Calculated properties

We ran BEEF-vdW on zincblende Si0.5Ge0.5 and found that its computed bandgap is 0.78 eV. In the lab, Si0.5Ge0.5 (alloy, amorphous) shows an optical gap of 1.43 eV (film, hydrogenated a-Si,Ge:H, about 50 at.% Ge, magnetron sputtered, Tauc plot).
When Li4AlGa3Se8 (I-4m2) is calculated with LDA, the computed bandgap is 1.22 eV.
We ran HSE06 on NbMnCoGa(110) (F-43m) (4.2 Å thin film) (remark: doubtful) and found that its computed bandgap is 0.35 eV.
We ran HSE06 on the (001) surface of Sc2CrC2 (C2/m) (11.0 Å film) and found that its computed bandgap is 0.00 eV.
When Ti2Co3Si (P6_3/mmc) is calculated with HSE06, the computed bandgap is 0.00 eV.
When LuAlSi(100) (Cmcm) (7.9 Å thin film) is calculated with optB88-vdW, the computed bandgap is 0.00 eV.
We ran PBEsol on Mg2Pd(100) (I4/mcm) (9.5 Å thin film) and found that its computed bandgap is 0.00 eV.
When LaLuO3(11-20) (P6_3/mmc) (3.8 Å thin film) is calculated with HSE06, the computed bandgap is 4.24 eV. Measurements on bulk LaLuO3 (perovskite, Pnma) find an optical gap of 5.6 eV.
When Pd7InGe2 (I4/mmm) is calculated with PBEsol, the computed bandgap is 0.00 eV.
When CaLa2Zn (Immm) is calculated with HSEsol+SOC, the computed bandgap is 0.00 eV.
When Hf3O (P6322) is calculated with PBEsol, the computed bandgap is 0.00 eV.
When YFePdSi2 (I-4m2) is calculated with HSE06, the computed bandgap is 0.00 eV.
When UHg2(11-20) (P6/mmm) (7.6 Å thin film) is calculated with HSE06, the computed bandgap is 0.00 eV.
When the (10-11) surface of WPd4 (R-3m) (9.5 Å film) is calculated with HSE12s, the computed bandgap is 0.00 eV.
When HfTi2MoN4 (P-3m1) is calculated with HISS, the computed bandgap is 0.00 eV.
We ran r2SCAN on Ag3Al7(110) (C2/m) (5.8 Å thin film) and found that its computed bandgap is 0.00 eV.
We ran r²SCAN+SOC on PdGaF6(010) (P-1) (3.7 Å thin film) and found that its computed bandgap is 0.00 eV.
We ran HSE06 on PdAuAg(100) (C2) (9.2 Å thin film) and found that its computed bandgap is 0.00 eV.
We ran HSE12 on CoI3 (C2/m) and found that its computed bandgap is 1.92 eV.
We ran r2SCAN on Ni4Al(100) (Imma) (7.6 Å thin film) and found that its computed bandgap is 0.00 eV.
We ran r2SCAN on WMoC(100) (Pca2_1) (9.0 Å thin film) and found that its computed bandgap is 0.00 eV.
We ran PBEsol+DMFT on FeCoPt3Ni4 (Cm) and found that its computed bandgap is 0.00 eV.
We ran PBEsol+D3(BJ) on SrH4N2(001) (I4_1/amd) (5.5 Å thin film) and found that its computed bandgap is 2.28 eV.
When HgZn3Te4 (Pmm2) is calculated with DSH, the computed bandgap is 1.70 eV.
We ran HSE06 on NaMg2AlSe4(100) (I-42m) (15.7 Å thin film) and found that its computed bandgap is 2.49 eV.
We ran r2SCAN on TbRu2P2 (I4/mmm) and found that its computed bandgap is 0.00 eV.
We ran r2SCAN on a (11-20) film of In2AuCoSb2 (≈9-Å-thick layer, indices in the ordered crystal's lattice basis) and found that its computed bandgap is 0.00 eV.
We ran HSE06 on AgCu3Au4Sn4(010) (C2/m) (19.6 Å thin film) and found that its computed bandgap is 0.00 eV.
We ran vdW-DF-cx on In2Ga7BN10 (P1) and found that its computed bandgap is 1.19 eV.
When Mg3Pd (P6_3/mmc) is calculated with PBEsol, the computed bandgap is 0.00 eV.
When a (10-11) film of MgB2 (thickness ~11 Å, Al replacing the outermost Mg atoms) is calculated with MS1, the computed bandgap is 0.00 eV.
When CeSn(10-10) (P6_3/mmc) (3.8 Å thin film) is calculated with HSE06, the computed bandgap is 0.00 eV.